Calculated properties

Compound; Space group; Functional; Remark; Result
Ta2NbVS8; Pmm2; r2SCAN+rVV10; -; "mean density of states in a window of roughly ±0.4 eV centred on EF 0.299 states/eV per atom; largest local spin magnetic moment μ_spin 1.397 μ_B"
cubic In₄Ni₄Bi₃Sb; P4̄3m; r2SCAN; -; "mean density of states in a window of roughly ±0.4 eV centred on EF 0.433 states/eV per atom; highest Γ-point phonon frequency of the simulation cell 167.4 cm⁻¹; alloy formation enthalpy from the F4̄3m parent compounds InNiSb and InNiBi 0.378 meV per atom"
orthorhombic TaRu; Cmmm; PBEsol; -; mean density of states in a window of roughly ±0.4 eV centred on EF 0.828 states/eV per atom
rhombohedral Zn₇STe₆; R3̄m; optB88-vdW; doubtful; mean density of states in a window of roughly ±0.4 eV centred on EF 0.361 states/eV per atom
monoclinic LiCa₂La₃Co₃Cu₃; C2; r2SCAN; -; "mean density of states in a window of roughly ±0.4 eV centred on EF 0.668 states/eV per atom; highest Γ-point phonon frequency of the simulation cell 304.2 cm⁻¹; alloy formation enthalpy from the Amm2 parent compounds CaLaCoCu and LiLaCoCu 9.528 meV per atom"
tetragonal Sc₂NiZn; P4/mmm; HSE06; -; "mean density of states in a window of roughly ±0.4 eV centred on EF 0.506 states/eV per atom; highest Γ-point phonon frequency of the simulation cell 247.7 cm⁻¹"
rhombohedral In₆AlN₆Sb; R3m; r2SCAN; -; mean density of states in a window of roughly ±0.4 eV centred on EF 0.121 states/eV per atom
hexagonal BaSrMg₄Ag₆; P6/mmm; WC; -; "mean density of states in a window of roughly ±0.4 eV centred on EF 0.461 states/eV per atom; highest Γ-point phonon frequency of the simulation cell 280.3 cm⁻¹; alloy formation enthalpy from the P6/mmm parent compounds SrMg₂Ag₃ and BaMg₂Ag₃ -1.554 meV per atom"
orthorhombic Hf₄Sn₂Bi₅Sb; Fmm2; BEEF-vdW; -; "mean density of states in a window of roughly ±0.4 eV centred on EF 0.456 states/eV per atom; alloy formation enthalpy from the P4̄m2 parent compounds Hf₂SnSb₃ and Hf₂SnBi₃ 13.59 meV per atom"
cubic Ti₃InO; Pm3̄m; PBEsol; -; "mean density of states in a window of roughly ±0.4 eV centred on EF 1.179 states/eV per atom; near-EF spin polarization 6.21 %; largest local spin magnetic moment μ_spin 0.344 μ_B"
tetragonal La₂Ta₃NbRu₆; I4mm; PBEsol; -; "mean density of states in a window of roughly ±0.4 eV centred on EF 0.627 states/eV per atom; Hill-averaged shear modulus GH 62.24 GPa; Hill-averaged Young's modulus 164.4 GPa; highest Γ-point phonon frequency of the simulation cell 234.0 cm⁻¹; ν_VRH 0.321; aggregate compressional wave velocity VP 4.434 km s⁻¹"
orthorhombic Ta₂Al₅Co; Cmmm; optB86b-vdW; not the ground state; "mean density of states in a window of roughly ±0.4 eV centred on EF 0.706 states/eV per atom; near-EF spin polarization -12.28 %; largest local spin magnetic moment μ_spin 1.572 μ_B"